{"compound": "Sr3Ir4Sn4", "space_group": "#217", "system": "(310) surface plane", "method": "r2SCAN+rVV10", "surface energy per unit area [J m⁻²]": 1.35}
{"compound": "BaAu", "space_group": "P63/mmc", "system": "(10-12) surface", "method": "DFT-PBE", "surface energy per unit area [J m⁻²]": 0.39}
{"compound": "ThNi3Al2", "space_group": "#65", "system": "(110) surface plane, no spin", "method": "r2SCAN+rVV10", "surface energy per unit area [J m⁻²]": 1.85}
{"compound": "La3SnB", "space_group": "Pm-3m", "system": "(110) surface", "method": "r2SCAN+rVV10", "surface energy per unit area [J m⁻²]": 0.96}
{"compound": "La2Sb", "space_group": "#139", "system": "(101) surface plane", "method": "DFT-PBE", "surface energy per unit area [J m⁻²]": 0.86}
{"compound": "MgNiGa2", "space_group": "#63", "system": "(021) surface plane, no spin", "method": "DFT (r2SCAN)", "surface energy per unit area [J m⁻²]": 1.21}
{"compound": "NiPtSi", "space_group": "Pnma", "system": "(110) surface, no spin", "method": "DFT (r2SCAN)", "surface energy per unit area [J m⁻²]": 1.75}
{"compound": "Na2TaIrSb2", "space_group": "#115", "system": "(001) surface plane", "method": "r2SCAN+rVV10", "surface energy per unit area [J m⁻²]": 0.33}
{"compound": "La3CuSnS7", "space_group": "#173", "system": "(10-12) surface plane", "method": "DFT (r2SCAN)", "surface energy per unit area [J m⁻²]": 0.65}
{"compound": "RbPd2P2", "space_group": "#123", "system": "(001) surface plane, another cut", "method": "DFT (r2SCAN)", "surface energy per unit area [J m⁻²]": 0.48}
{"compound": "hcp Ag", "space_group": "P63/mmc", "system": "(10-11) surface", "method": "DFT (r2SCAN)", "surface energy per unit area [J m⁻²]": 0.97, "experiment": "Ag (Fm-3m): mean surface energy 1.14 J/m² (crystal-vapor)"}
{"compound": "Sr2Ir", "space_group": "#225", "system": "(111) surface plane", "method": "DFT-PBE", "surface energy per unit area [J m⁻²]": 0.48}
{"compound": "YAlSi", "space_group": "#63", "system": "(130) surface plane", "method": "DFT (r2SCAN)", "surface energy per unit area [J m⁻²]": 1.10}
{"compound": "ThPtGaGe2", "space_group": "I4mm", "system": "(211) surface", "method": "r2SCAN+rVV10", "surface energy per unit area [J m⁻²]": 1.19}
{"compound": "HfSi2", "space_group": "#70", "system": "(001) surface plane", "method": "DFT (r2SCAN)", "surface energy per unit area [J m⁻²]": 1.93}
{"compound": "PbTi2SnO6", "space_group": "#2", "system": "(01-2) surface plane", "method": "r2SCAN+rVV10", "surface energy per unit area [J m⁻²]": 0.61}
{"compound": "BaCuSb", "space_group": "P63/mmc", "system": "(10-10) surface", "method": "DFT-PBE", "surface energy per unit area [J m⁻²]": 0.53}
{"compound": "Sr2PdPt", "space_group": "#225", "system": "(111) surface plane", "method": "DFT-PBE", "surface energy per unit area [J m⁻²]": 0.71}
{"compound": "CsRu2As2", "space_group": "#139", "system": "(001) surface plane", "method": "DFT-PBE", "surface energy per unit area [J m⁻²]": 0.25}
{"compound": "Li2Ac3Rh7", "space_group": "Cm", "system": "(001) surface, another cut", "method": "DFT (r2SCAN)", "surface energy per unit area [J m⁻²]": 1.13}
{"compound": "TaReO6", "space_group": "#5", "system": "(011) surface plane", "method": "r2SCAN+rVV10", "surface energy per unit area [J m⁻²]": 1.02}
{"compound": "BaPtGe", "space_group": "#198", "system": "(210) surface plane", "method": "DFT-PBE", "surface energy per unit area [J m⁻²]": 0.76}
{"compound": "BaGa2Si2", "space_group": "#139", "system": "(103) surface plane", "method": "DFT (r2SCAN)", "surface energy per unit area [J m⁻²]": 0.35}
{"compound": "YCu", "space_group": "#221", "system": "(111) surface plane", "method": "DFT-PBE", "surface energy per unit area [J m⁻²]": 1.19}